Task: estimate the r²SCAN result for BaSrNb2O6 (space group Fm-3m).
Answer: formation enthalpy -3.10 eV per atom

Task: estimate the BLYP result for KSe (space group Immm).
Answer: formation enthalpy -1.12 eV per atom